{"compound": "Ca2CeWO6 (calcium cerium tungsten oxide)", "space_group": "R-3", "method": "r2SCAN+U shifted to the HSE06 gap", "refractive index at long wavelengths": 2.09, "electronic permittivity": 4.37, "refractive index at 589 nm": 2.13, "birefringence at long wavelengths": 0.021, "birefringence at 589 nm": 0.109, "onset of direct absorption at 1 per μm [eV]": 1.91}
{"compound": "intermetallic Ni2Pt2Cu3", "space_group": "C2/m", "method": "DFT-r2SCAN", "remark": "metallic, and in good metals electrons carry most of the heat", "bulk over shear modulus": 2.85, "longitudinal sound speed [km/s]": 4.72, "transverse sound speed [km/s]": 2.31, "mean sound speed [km/s]": 2.59, "Debye temperature [K]": 333, "minimum lattice thermal conductivity [W/(m K)]": 0.97}
{"compound": "intermetallic Zr12AgZn3", "space_group": "P4/mmm", "method": "DFT-r2SCAN", "interband ε2 (0.5 eV)": 77, "interband ε2 (0.75 eV)": 59, "interband ε2 (1 eV)": 50, "interband ε2 (1.25 eV)": 44, "interband ε2 (1.5 eV)": 35, "interband ε2 (2 eV)": 25}
{"compound": "intermetallic Y8NiGa2", "space_group": "C2/m", "method": "DFT-r2SCAN", "shear modulus [GPa]": 23.1, "Young's modulus [GPa]": 60.5, "Poisson ratio": 0.31, "density [g/cm³]": 5.17, "hydrostatic bulk modulus [GPa]": 52.1, "universal anisotropy index": 2.0}
{"compound": "CrGe2 (chromium germanide)", "space_group": "Pnma", "method": "DFT-r2SCAN", "elastic constant (C11) [GPa]": 154, "elastic constant (C12) [GPa]": 36.4, "elastic constant (C13) [GPa]": 38.2, "elastic constant (C22) [GPa]": 169, "elastic constant (C23) [GPa]": 22.7, "elastic constant (C33) [GPa]": 187}
{"compound": "CdZn2Se3 (cadmium zinc selenide)", "space_group": "Cc", "method": "r2SCAN+rVV10", "electron mass (at 4° from the normal to the bc plane) [m_e]": 0.12, "electron mass (along b) [m_e]": 0.12, "electron mass (at 4° from c) [m_e]": 0.12}
{"compound": "Ta5CrMn4", "space_group": "P4/mmm", "method": "DFT-r2SCAN", "absorption of a small sphere in water (400 to 700 nm) [μm²/μm³]": 7.2, "absorption of a small sphere in water (700 to 1350 nm) [μm²/μm³]": 3.2}
{"compound": "LuAlB4 (lutetium aluminum boride)", "space_group": "Cmmm", "method": "DFT-r2SCAN", "permittivity at 633 nm (ε1)": -0.15, "permittivity at 633 nm (ε2)": 11}